DFT results

Calculations on orthorhombic ZnSeS2 in Ama2 with r²SCAN yield a density of 3.71 g/cm³, an energy above competing phases of 155 meV/atom and a cohesive energy of 2.81 eV/atom.

With r2SCAN+rVV10, we obtain for triclinic OF7P in P-1 a volume of 13.4 Å³/atom.

With r²SCAN, we obtain for rhombohedral GaGePN4 in R3 a bulk modulus of 214 GPa.

With r2SCAN, at 0 K, by one route, we obtain for triclinic ordered Bi6W0.5Mo1.5TeO18 in P1 a spontaneous polarisation of 55.8 μC/cm².

With r2SCAN+rVV10, we obtain for the (100) face of cubic TiSeS in F-43m a surface energy of 0.55 J/m2.

Calculations on cristobalite-like BPO4 with Slack's formula on r2SCAN's elastic constants yield a lattice thermal conductivity at 300 K by Slack's formula of 48.9 W/(m K).

Calculations on trigonal AlGa2Ni3 in P-3m1 with r²SCAN yield a density of 8.02 g/cm³, an energy above competing phases of 28 meV/atom, a cohesive energy of 4.33 eV/atom and a states at Fermi level of 0.41 per eV per atom.

Calculations on the (001) face of monoclinic C2H4B7N7 in Pm with r2SCAN+rVV10 yield a surface energy of 0.13 J/m2.

Calculations on trigonal SnGa5RbP6 in P3m1 (temperature: 300) with HSE06 yield a lattice thermal conductivity in its best direction at 300 K by the Boltzmann equation in HSE06 of 14.52 W/(m K), a mean lattice thermal conductivity with one isotope of each element at 300 K by the Boltzmann equation in HSE06 of 11.01 W/(m K), a share of the heat-carrying phonons' scattering that is by four-phonon collisions at 300 K by the Boltzmann equation in HSE06 of 13.4 %, a free path beyond which half of the heat is carried at 300 K by the Boltzmann equation in HSE06 of 48.2 nm, a lattice thermal conductivity along a at 300 K by the Boltzmann equation in HSE06 of 14.52 W/(m K) and a lattice thermal conductivity along b at 300 K by the Boltzmann equation in HSE06 of 14.52 W/(m K).

Calculations on rhombohedral GaBeBO4 in R-3 with r²SCAN yield an energy of formation of -2.46 eV/atom.

Calculations on monoclinic CrZnKO4F in C2/c with r²SCAN yield a calculated band gap of 2.63 eV.

Calculations on Ta8CN7 in Fm-3m with r²SCAN yield an energy of formation of -0.95 eV/atom.

Calculations on hexagonal MoGa2S2 in P63/mmc with r2SCAN, from the Fermi surface yield a mean plasma frequency of 5.64 eV.

With r2SCAN+rVV10, we obtain for tetragonal PbIn2Tl in P4/mmm a density of 9.55 g/cm³, an energy above competing phases of 37 meV/atom, a cohesive energy of 2.66 eV/atom and a states at Fermi level of 0.47 per eV per atom.

With r²SCAN, we obtain for the (0001) face of trigonal Th2CF2 in P-3m1 a work function of 2.77 eV.

Calculations on rhombohedral Al9O3N7 in R3m with r²SCAN yield a volume of 10.0 Å³/atom.